Calculated properties

r2SCAN+D3(BJ)-ATM gives rhombohedral yttrium gallium nitride (YGa3N4) [R3m] an average volume per atom of 12.8 Å³ per atom. MS-PBEl gives tetragonal AlPS4 [I-4] an average electron effective mass of 0.80 m₀.